crystal	space group	case	functional	remark	result
TaNbMn	No. 74	-	LDA	doubtful: it includes the strain energy of another functional's geometry	formation energy from the elements 0.08 eV atom⁻¹
In6NP4As	No. 146	biaxial ε_∥ = +2%, (0001) plane	r2SCAN+rVV10	-	mean atomic volume 24.5 A^3/atom
CuVN2	R-3m	-	HSE06	-	density of electronic states g(E) within roughly 0.2 eV on either side of the Fermi level 0.073 states/eV per atom
Al4NPAs2	No. 115	-	PBEsol	without LO-TO splitting	highest optical phonon frequency at Γ 502 cm^-1
YCuSnSe2S	No. 9	-	r2SCAN	-	theoretical smallest direct gap 1.695 eV
ZrPtNi4	F-43m	-	HSE03	without LO-TO splitting	highest optical phonon frequency at Γ 371 cm^-1
SrCa2O3	No. 164	pressure: 6 GPa	r2SCAN	-	ε(0) 13.4
Ti3WC4	No. 166	-	PBEsol	-	density of electronic states g(E) within roughly 0.2 eV on either side of the Fermi level 0.278 states/eV per atom
ZrSn2S2Se4	P3m1	-	r2SCAN+D3(BJ)	-	minimum optical phonon frequency ω_min at the Γ point (imaginary modes negative) 20.18 cm^-1
CrMn2Ni	P4/mmm	+0.75% uniaxial strain along [100]	optB88-vdW	doubtful	density of electronic states g(E) within roughly 0.2 eV on either side of the Fermi level 0.961 states/eV per atom; average electron speed at the Fermi level 2.228 10⁵ m/s; spin polarization P close to the Fermi level -18.85 %; maximum local spin moment 3.105 μ_B
hexagonal WC	P-6m2	+6.75% shear strain between [0001] and [11-20]	SCAN	-	density of electronic states g(E) within roughly 0.2 eV on either side of the Fermi level 0.148 states/eV per atom; energy difference ΔE with respect to the unstrained lattice 48.29 meV atom⁻¹; shear stress 21.90 GPa
Sc4N3	I4/mmm	-	PBEsol	-	density of electronic states g(E) within roughly 0.2 eV on either side of the Fermi level 0.333 states/eV per atom; modulus of rigidity (Hill average) 127.8 GPa; Young's modulus (Voigt–Reuss–Hill average) 306.4 GPa; elastic stiffness coefficient c11 346.3 GPa; elastic stiffness coefficient c12 82.12 GPa; elastic stiffness coefficient c13 82.87 GPa